Computed values

With DFT-r2SCAN, we obtain for rhombohedral MgAuAl₄Ge₂ (No. 166) a distance between the nearest aluminum and germanium atoms of 2.56 Å, a distance between the nearest gold and aluminum atoms of 2.56 Å and a distance between the nearest magnesium and germanium atoms of 2.90 Å.

Calculations on MgAgAuAl (F-43m) with DFT-r2SCAN yield a distance between the nearest silver and aluminum atoms of 2.79 Å, a distance between the nearest magnesium and silver atoms of 2.79 Å and a distance between the nearest magnesium and gold atoms of 2.79 Å.

With r²SCAN+rVV10, we obtain for trigonal KTlPaI₆ (No. 163) a distance between the nearest protactinium and iodine atoms of 3.04 Å, a distance between the nearest thallium and iodine atoms of 3.45 Å and a distance between the nearest potassium and iodine atoms of 3.46 Å.

Calculations on monoclinic AmTi₂O₆ (No. 12) with DFT-r2SCAN yield a distance between the nearest titanium and oxygen atoms of 1.85 Å and a distance between the nearest americium and oxygen atoms of 2.19 Å.

With r²SCAN+rVV10, we obtain for monoclinic C₉H₈Br₂O (No. 14) a distance between the nearest hydrogen and oxygen atoms of 0.99 Å, a distance between the nearest carbon and hydrogen atoms of 1.08 Å, a closest C–C contact distance of 1.38 Å and a distance between the nearest carbon and bromine atoms of 1.90 Å.

With DFT-r2SCAN, we obtain for tetragonal Zr₂TiZnN (No. 123) a distance between the nearest titanium and nitrogen atoms of 2.01 Å, a distance between the nearest zirconium and nitrogen atoms of 2.25 Å and a distance between the nearest zirconium and zinc atoms of 3.01 Å.

With r²SCAN+U, we obtain for triclinic MgMn₄Ta₄Nb₄O₂₄ (No. 1) a distance between the nearest niobium and oxygen atoms of 1.79 Å, a distance between the nearest tantalum and oxygen atoms of 1.82 Å, a distance between the nearest magnesium and oxygen atoms of 1.97 Å and a distance between the nearest manganese and oxygen atoms of 2.05 Å.

Calculations on monoclinic K₂PbCdO₄ (No. 10) with DFT-r2SCAN yield a distance between the nearest lead and oxygen atoms of 2.15 Å, a distance between the nearest cadmium and oxygen atoms of 2.35 Å and a distance between the nearest potassium and oxygen atoms of 2.65 Å.

Calculations on Sr3CrV2O9 (P-3m1) with r²SCAN+U yield a distance between the nearest vanadium and oxygen atoms of 1.86 Å, a distance between the nearest chromium and oxygen atoms of 1.96 Å and a distance between the nearest strontium and oxygen atoms of 2.71 Å.

Calculations on Mo4Al (I4/m) with DFT-r2SCAN yield a closest Mo–Mo contact distance of 2.64 Å and a distance between the nearest molybdenum and aluminum atoms of 2.77 Å.

Calculations on orthorhombic NdNiIn₄ (No. 63) with DFT-r2SCAN yield a distance between the nearest nickel and indium atoms of 2.53 Å, a closest In–In contact distance of 2.91 Å and a distance between the nearest neodymium and indium atoms of 3.23 Å.

Calculations on TaVSn (Cmcm) with DFT-r2SCAN yield a distance between the nearest tantalum and vanadium atoms of 2.82 Å and a distance between the nearest vanadium and tin atoms of 2.85 Å.

Calculations on Sr2InSbSe5 (Cmc21) with r²SCAN+rVV10 yield a distance between the nearest indium and selenium atoms of 2.54 Å, a distance between the nearest antimony and selenium atoms of 2.63 Å and a distance between the nearest strontium and selenium atoms of 3.14 Å.

With DFT-r2SCAN, we obtain for monoclinic CmAtO₅ (No. 15) a distance between the nearest astatine and oxygen atoms of 1.96 Å and a closest curium–oxygen separation of 2.18 Å.

With DFT-r2SCAN, we obtain for cubic TiCuAuGa (No. 216) a distance between the nearest copper and gold atoms of 2.69 Å, a distance between the nearest titanium and gold atoms of 2.69 Å and a distance between the nearest titanium and gallium atoms of 2.69 Å.

Calculations on monoclinic Ta₅Mo (No. 10) with DFT-r2SCAN yield a distance between the nearest tantalum and molybdenum atoms of 2.79 Å and a closest Ta–Ta contact distance of 2.83 Å.